First-principles data

β-Ga2O3 (C2/m), Be on Ga's site, charge 0, spin 1/2, on the Ga site with 4 O at a mean 1.84 Å, about Cs symmetry, nucleus: Ga with 6 O at 1.92 to 2.09 Å, 2.09 Å from the atom with the most spin, mean of 2 alike / HSE06 / ⁶⁹Ga nuclear quadrupole coupling eQV_zz/h: 20.3 MHz / electric field gradient asymmetry parameter: 0.18 / net unpaired spin inside the atomic Voronoi polyhedron: -0.007 electrons / s-orbital spin population in the atom's PAW sphere: -0.003 electrons / Np↑ − Np↓ in the atom's PAW sphere: -0.006 electrons
bare Pt(111), surface Pt atom (bonded to 9 Pt, and to Xe of the adsorbate; level with the adsorbate-free surface's top heavy atom) beside reacted XeF2 (split into Xe (on Pt) and 2 × F (on Pt)), coverage 0.94 per nm² / PBEsol ΔSCF on r2SCAN+rVV10 geometries (remark: its lab check passed, but had no case like this; other products may be lower) / Pt 4f7/2 core-level binding energy relative to EF (calibrated against one experimental peak): 70.73 eV / Pt 4f7/2 binding energy shift relative to the substrate peak: -0.33 eV